First-principles data

With DFT (r2SCAN), we obtain for a (101) slab of tetragonal Sc3RhCo2 in P4/mmm (11.8 Å film) a mean distance to the nearest neighbour of 2.658 Å, a distance between the film's outermost nuclei of 10.85 Å and a shortest distance between two atoms of 2.564 Å.

With DFT (r2SCAN), we obtain for the (101) surface of LaY4Al5 in P4/mmm (10.6 Å film) a mean distance to the nearest neighbour of 3.065 Å, a distance between the film's outermost nuclei of 9.691 Å and a shortest distance between two atoms of 2.996 Å.

Calculations on a (110) slab of tetragonal V4CrCo in P4/mmm (4.1 Å film) with DFT (r2SCAN) yield a mean distance to the nearest neighbour of 2.304 Å, a distance between the film's outermost nuclei of 2.021 Å and a shortest distance between two atoms of 2.295 Å.

Calculations on a (10-10) slab of hexagonal NpIrSn in P-62m (12.6 Å film) with DFT-PBEsol yield a mean distance to the nearest neighbour of 2.752 Å, a distance between the film's outermost nuclei of 11.06 Å and a shortest distance between two atoms of 2.667 Å.

With DFT (r2SCAN), we obtain for a (101) slab of tetragonal MoCo3Al2 in P4/mmm (5.2 Å film) a mean distance to the nearest neighbour of 2.388 Å, a distance between the film's outermost nuclei of 4.438 Å and a shortest distance between two atoms of 2.353 Å.

Calculations on the (11-20) surface of MgSn4Te5 in R-3m (4.4 Å film) with DFT (r2SCAN) yield a mean distance to the nearest neighbour of 2.909 Å, a distance between the film's outermost nuclei of 2.443 Å and a shortest distance between two atoms of 2.876 Å.

With DFT (r2SCAN), we obtain for a (10-10) slab of trigonal AgMnSe2 in P-3m1 (13.0 Å film) a mean distance to the nearest neighbour of 2.607 Å, a distance between the film's outermost nuclei of 12.36 Å and a shortest distance between two atoms of 2.553 Å.

With hybrid DFT (HSE06), we obtain for a (100) slab of tetragonal MgAg2SiS4 in I-42m (5.5 Å film) a mean distance to the nearest neighbour of 2.233 Å, a distance between the film's outermost nuclei of 5.192 Å and a shortest distance between two atoms of 2.123 Å.

Calculations on a (100) film of Ti2Nb3Ru5 (about 13 Å thick ({211} on the underlying cubic axes), with Al for the outermost Ru) with DFT-PBEsol yield a mean distance to the nearest neighbour of 2.569 Å, a height between the outermost atoms of 11.92 Å and a distance from a replaced site to the nearest atom of the rest of the film of 2.667 Å.

With hybrid DFT (HSE06), we obtain for a (010) slab of monoclinic YWN3 in C2/m (7.1 Å film) a mean distance to the nearest neighbour of 1.905 Å, a distance between the film's outermost nuclei of 5.880 Å and a shortest distance between two atoms of 1.767 Å.

Calculations on a (010) slab of orthorhombic ordered In0.5Ga0.5As in Amm2 (8.2 Å film) with DFT-PBEsol yield a mean distance to the nearest neighbour of 2.596 Å, a distance between the film's outermost nuclei of 5.800 Å and a shortest distance between two atoms of 2.443 Å.

With DFT (r2SCAN), we obtain for a (10-11) slab of rhombohedral Mo3N2 in R-3m (9.8 Å film) a mean distance to the nearest neighbour of 2.110 Å, a distance between the film's outermost nuclei of 8.316 Å and a shortest distance between two atoms of 2.062 Å.